Calculations on intergranular diffusion of Ni along the Σ5 (210)[001] symmetrical tilt boundary in fcc Al with DFT (PBEsol) (remark: the same calculation in r2SCAN missed its lab check) yield a segregation energy from its most stable site in bulk Al (negative if bound) of -0.99 eV.